DFT results

amorphous InGaZnO₄ with a low mass density of 5.53 g cm⁻³, Zn atom (bonded to 5 O; 3.82 Å from the defect) at an O vacancy (charge 0; the missing O was bonded to 2 In and 1 Ga; nearest metals In at 1.5 Å, Ga at 1.7 Å, In at 2.5 Å, Zn at 3.2 Å and In at 3.5 Å) | DFT-r2SCAN (remark: such values missed their lab check; a learned potential made the glass) | quadrupole coupling C_Q of ⁶⁷Zn: 22.5 MHz | field-gradient asymmetry η: 0.35
α-cristobalite SiO₂(101) slab bearing 4.9 single silanols (≡Si-OH) per square nanometer of surface, band of the Si-O stretch of OH bonded to Si (mixed with the motion of the slab's own bonds; the 2nd highest in wavenumber of 3 such; one mode per cell) at the reacting site after the step O-H* + Si(nPr)(OMe)3 → O-Si(nPr)(OMe)2* + MeOH, slab model with a cell area of 1.6 nm² | DFT-PBEsol (remark: such values missed their lab check in r2SCAN+rVV10; the product may have lower forms) | harmonic wavenumber: 943 cm-1